SOGGA run on intermetallic Rh2CdAu3Zn6 (space group I4mm) finished: formation energy = -0.3 eV per atom
PBEsol run on magnesium yttrium tin nitride (MgY2SnN4) (space group I-42m) finished: formation energy = -0.9 eV per atom
PBEsol run on CuSiAsS (space group R3m) finished: formation energy = -0.3 eV per atom
r2SCAN run on radium barium strontium selenide (Ra2BaSr3Se6) (space group Cm) finished: formation energy = -2.3 eV per atom
r2SCAN run on TaAl2AsO8 (space group Cmmm) finished: formation energy = -2.6 eV per atom
AM05 run on intermetallic Au2Ga (space group P63/mmc) finished: formation energy = 0.0 eV per atom
PBEsol run on NiIrY2B2N2 (space group P-4m2) finished: formation energy = -1.3 eV per atom
HSE06 run on C3Si (space group Pmma) finished: formation energy = 0.4 eV per atom